First-principles data

freestanding (001)-oriented tetragonal HfO2 (P42/nmc) thin film with a thickness of 2 cation layers, top and bottom surfaces each with 2 H2O added per 25 Å², Miller indices of the 3.6 × 3.6 × 5.2 Å cell by HSE06 on r2SCAN+rVV10 geometries (remark: the same calculation in r2SCAN+rVV10 missed its lab check; the film left that phase as it relaxed, and what it became depends on the search; the bare film was held to its symmetry) => energy change from the bare film (per H2O taken up, negative if favorable) -1.029 eV
a free-standing (011) film of 4 cation layers cut from polar orthorhombic (Pca21) ZrO2, polar axis c, 1×2 cell, with 1 × (O²⁻ added on the positive face and O²⁻ taken off on the negative face) per 76 Å² cell, faces named by its polarization as cut by HSE06 on r2SCAN+rVV10 geometries (remark: not checked against measurements; the film left that phase as it relaxed, and what it became depends on the search; rough, as the bare film leaves this phase) => energy change from the bare film (per pair of charges put on the faces, negative if favorable) 2.205 eV
freestanding Hf0.5Zr0.5O2 membrane with (001) faces and 12 cation layers, derived from the polar oIII polymorph (Pca2_1), [001] polar axis, Hf and Zr on alternating atomic planes, coverage per 26 Å² of 1 OH⁻ (positive face) and 1 H⁺ (negative face) by one-shot HSE06 on r2SCAN+rVV10 orbitals and geometries (remark: not checked against measurements; rough, as the bare film leaves this phase) => energy change from the bare film (per pair of charges put on the faces, taking up H2O, negative if favorable) -0.894 eV